Simulation summary

orthorhombic CaHfO3 (space group Pnma) was studied in first-order quasi-harmonic phonons in HSE06 (with r2SCAN's k-mesh correction), where its highest linear CTE in any direction at 300 K from HSE06 equals 12.3 ppm/K. orthorhombic MgZr2O5 (space group #63) was studied in first-order quasi-harmonic phonons in HSE06 (with r2SCAN's k-mesh correction), where its highest linear CTE in any direction at 300 K from HSE06 equals 8.5 ppm/K.